{"compound": "monoclinic InNbO4 (indium niobate)", "space_group": "C2/m", "method": "Boltzmann equation in r2SCAN", "relative coherence contribution to the lattice thermal conductivity at room temperature (BTE, r2SCAN) [%]": 6.34, "ratio of maximum to minimum directional lattice thermal conductivity at room temperature from the Boltzmann transport equation with the r2SCAN functional": 1.90, "r2SCAN BTE phonon thermal conductivity κph in the direction of poorest heat conduction at room temperature [W/mK]": 4.77, "average relative linewidth ⟨Γ/ω⟩ at room temperature from the r2SCAN phonon Boltzmann equation [%]": 2.57, "orientationally averaged κ_lat at room temperature from r2SCAN [W/mK]": 6.58}
{"compound": "MgCdO2", "space_group": "R-3m", "method": "Boltzmann equation in r2SCAN", "relative coherence contribution to the lattice thermal conductivity at room temperature (BTE, r2SCAN) [%]": 3.80, "ratio of maximum to minimum directional lattice thermal conductivity at room temperature from the Boltzmann transport equation with the r2SCAN functional": 1.12, "r2SCAN BTE phonon thermal conductivity κph in the direction of poorest heat conduction at room temperature [W/mK]": 8.11, "average relative linewidth ⟨Γ/ω⟩ at room temperature from the r2SCAN phonon Boltzmann equation [%]": 2.54, "orientationally averaged κ_lat at room temperature from r2SCAN [W/mK]": 8.74}
{"compound": "rhombohedral DyTlTe2", "space_group": "R-3m", "method": "Boltzmann equation in r2SCAN", "relative coherence contribution to the lattice thermal conductivity at room temperature (BTE, r2SCAN) [%]": 7.00, "ratio of maximum to minimum directional lattice thermal conductivity at room temperature from the Boltzmann transport equation with the r2SCAN functional": 1.32, "r2SCAN BTE phonon thermal conductivity κph in the direction of poorest heat conduction at room temperature [W/mK]": 0.79, "average relative linewidth ⟨Γ/ω⟩ at room temperature from the r2SCAN phonon Boltzmann equation [%]": 3.50, "orientationally averaged κ_lat at room temperature from r2SCAN [W/mK]": 1}
{"compound": "YAP (yttrium orthoaluminate)", "measured": "thermal conductivity = 11 W/(m K) (orthorhombic)", "method": "Boltzmann equation in r2SCAN", "relative coherence contribution to the lattice thermal conductivity at room temperature (BTE, r2SCAN) [%]": 5.34, "ratio of maximum to minimum directional lattice thermal conductivity at room temperature from the Boltzmann transport equation with the r2SCAN functional": 1.24, "r2SCAN BTE phonon thermal conductivity κph in the direction of poorest heat conduction at room temperature [W/mK]": 9.97, "average relative linewidth ⟨Γ/ω⟩ at room temperature from the r2SCAN phonon Boltzmann equation [%]": 1.54, "κl,avg (300 K, phonon BTE, r2SCAN) [W/mK]": 11.35, "isotropically averaged lattice contribution to the thermal conductivity for a crystallite size of 20 nm at room temperature (DFT, r2SCAN) [W/mK]": 4.11}
{"compound": "orthorhombic SrLu2O4 (strontium lutetium oxide)", "space_group": "Cmcm", "method": "Boltzmann equation in r2SCAN", "relative coherence contribution to the lattice thermal conductivity at room temperature (BTE, r2SCAN) [%]": 3.70, "ratio of maximum to minimum directional lattice thermal conductivity at room temperature from the Boltzmann transport equation with the r2SCAN functional": 1.98, "r2SCAN BTE phonon thermal conductivity κph in the direction of poorest heat conduction at room temperature [W/mK]": 6.31, "average relative linewidth ⟨Γ/ω⟩ at room temperature from the r2SCAN phonon Boltzmann equation [%]": 1.93, "κl,avg (300 K, phonon BTE, r2SCAN) [W/mK]": 8.92, "isotropically averaged lattice contribution to the thermal conductivity for a crystallite size of 20 nm at room temperature (DFT, r2SCAN) [W/mK]": 3.94}
{"compound": "rhombohedral Cd2HgO3", "space_group": "R-3m", "method": "Boltzmann equation in r2SCAN", "relative coherence contribution to the lattice thermal conductivity at room temperature (BTE, r2SCAN) [%]": 4.97, "ratio of maximum to minimum directional lattice thermal conductivity at room temperature from the Boltzmann transport equation with the r2SCAN functional": 1.36, "r2SCAN BTE phonon thermal conductivity κph in the direction of poorest heat conduction at room temperature [W/mK]": 5.12, "average frequency-normalised phonon broadening at room temperature at the r2SCAN level [%]": 4.4, "orientationally averaged κ_lat at room temperature from r2SCAN [W/mK]": 5.74}
{"compound": "Fe2TiSi", "space_group": "Fm-3m", "method": "Boltzmann equation in r2SCAN", "relative coherence contribution to the lattice thermal conductivity at room temperature (BTE, r2SCAN) [%]": 0.28, "ratio of maximum to minimum directional lattice thermal conductivity at room temperature from the Boltzmann transport equation with the r2SCAN functional": 1.00, "r2SCAN BTE phonon thermal conductivity κph in the direction of poorest heat conduction at room temperature [W/mK]": 78.58, "average relative linewidth ⟨Γ/ω⟩ at room temperature from the r2SCAN phonon Boltzmann equation [%]": 0.14, "orientationally averaged κ_lat at room temperature from r2SCAN [W/mK]": 78.6}
{"compound": "monoclinic Al2CuAgTe2Se2", "space_group": "C2", "method": "Boltzmann equation in r2SCAN+rVV10", "relative coherence contribution to the lattice thermal conductivity at room temperature (BTE, r2SCAN) [%]": 5.23, "κ_lat anisotropy (most conductive over least conductive direction) at room temperature in r2SCAN with a dispersion correction": 1.44, "lattice thermal conductivity along the least conductive direction at room temperature (dispersion-corrected r2SCAN) [W/mK]": 1.52, "mode-averaged phonon linewidth normalized by frequency at room temperature in r2SCAN with van der Waals corrections [%]": 2.8, "κl,avg (300 K, phonon BTE, r2SCAN) [W/mK]": 1.83}
{"compound": "orthorhombic TiSiO4 (titanium orthosilicate)", "space_group": "Cmmm", "method": "Boltzmann equation in r2SCAN", "relative coherence contribution to the lattice thermal conductivity at room temperature (BTE, r2SCAN) [%]": 1.99, "maximum-to-minimum directional phonon thermal conductivity ratio at room temperature from the r²SCAN functional": 1.75, "minimum over directions of the r2SCAN lattice thermal conductivity (LTC) at room temperature [W/mK]": 19.89, "average frequency-normalised phonon broadening at room temperature at the r2SCAN level [%]": 1.9, "κl,avg (300 K, phonon BTE, r2SCAN) [W/mK]": 25.44}
{"compound": "ilmenite-type zinc metastannate", "method": "Boltzmann equation in r2SCAN", "relative coherence contribution to the lattice thermal conductivity at room temperature (BTE, r2SCAN) [%]": 4.81, "ratio of maximum to minimum directional lattice thermal conductivity at room temperature from the Boltzmann transport equation with the r2SCAN functional": 1.34, "r2SCAN BTE phonon thermal conductivity κph in the direction of poorest heat conduction at room temperature [W/mK]": 5.62, "average relative linewidth ⟨Γ/ω⟩ at room temperature from the r2SCAN phonon Boltzmann equation [%]": 2.28, "orientationally averaged κ_lat at room temperature from r2SCAN [W/mK]": 6.9}
{"compound": "PbBi2Te4", "space_group": "R-3m", "method": "Boltzmann equation in r2SCAN+rVV10", "relative coherence contribution to the lattice thermal conductivity at room temperature (BTE, r2SCAN) [%]": 11.00, "ratio of maximum to minimum directional lattice thermal conductivity at room temperature from the Boltzmann transport equation with the r2SCAN functional": 2.09, "lattice thermal conductivity along the least conductive direction at room temperature (dispersion-corrected r2SCAN) [W/mK]": 0.74, "mode-averaged phonon linewidth normalized by frequency at room temperature in r2SCAN with van der Waals corrections [%]": 2.5, "κl,avg (300 K, phonon BTE, r2SCAN) [W/mK]": 1.27}
{"compound": "orthorhombic Sn7Ti3O20", "space_group": "Cmmm", "method": "Boltzmann equation in r2SCAN", "relative coherence contribution to the lattice thermal conductivity at room temperature (BTE, r2SCAN) [%]": 5.13, "ratio of maximum to minimum directional lattice thermal conductivity at room temperature from the Boltzmann transport equation with the r2SCAN functional": 1.28, "r2SCAN BTE phonon thermal conductivity κph in the direction of poorest heat conduction at room temperature [W/mK]": 14.61, "average relative linewidth ⟨Γ/ω⟩ at room temperature from the r2SCAN phonon Boltzmann equation [%]": 1.45, "κl,avg (300 K, phonon BTE, r2SCAN) [W/mK]": 16.26, "isotropically averaged lattice contribution to the thermal conductivity for a crystallite size of 20 nm at room temperature (DFT, r2SCAN) [W/mK]": 5.65}
{"compound": "monoclinic PdS2 (palladium disulfide)", "space_group": "C2/c", "method": "Boltzmann equation in r2SCAN", "relative coherence contribution to the lattice thermal conductivity at room temperature (BTE, r2SCAN) [%]": 0.34, "ratio of maximum to minimum directional lattice thermal conductivity at room temperature from the Boltzmann transport equation with the r2SCAN functional": 2.84, "r2SCAN BTE phonon thermal conductivity κph in the direction of poorest heat conduction at room temperature [W/mK]": 9.69, "average relative linewidth ⟨Γ/ω⟩ at room temperature from the r2SCAN phonon Boltzmann equation [%]": 0.53, "orientationally averaged κ_lat at room temperature from r2SCAN [W/mK]": 19.3}
{"compound": "Mg2Al2Se4S", "space_group": "P-3m1", "method": "Boltzmann equation in r2SCAN+rVV10", "relative coherence contribution to the lattice thermal conductivity at room temperature (BTE, r2SCAN) [%]": 2.57, "κ_lat anisotropy (most conductive over least conductive direction) at room temperature in r2SCAN with a dispersion correction": 8.42, "r2SCAN BTE phonon thermal conductivity κph in the direction of poorest heat conduction at room temperature [W/mK]": 0.92, "mode-averaged phonon linewidth normalized by frequency at room temperature in r2SCAN with van der Waals corrections [%]": 2.3, "κl,avg (300 K, phonon BTE, r2SCAN) [W/mK]": 5.46}
{"compound": "stannite HgCu2GeTe4", "method": "Boltzmann equation in r2SCAN", "relative coherence contribution to the lattice thermal conductivity at room temperature (BTE, r2SCAN) [%]": 2.57, "average frequency-normalised phonon broadening at room temperature at the r2SCAN level [%]": 2.3}
{"compound": "cubic HgMg3Te4", "space_group": "P-43m", "method": "Boltzmann equation in r2SCAN+rVV10", "relative coherence contribution to the lattice thermal conductivity at room temperature (BTE, r2SCAN) [%]": 3.84, "ratio of maximum to minimum directional lattice thermal conductivity at room temperature from the Boltzmann transport equation with the r2SCAN functional": 1.00, "r2SCAN BTE phonon thermal conductivity κph in the direction of poorest heat conduction at room temperature [W/mK]": 2.26, "average relative linewidth ⟨Γ/ω⟩ at room temperature from the r2SCAN phonon Boltzmann equation [%]": 1.91, "average κ_lat (r2SCAN+vdW, 300 K) [W/mK]": 2.3}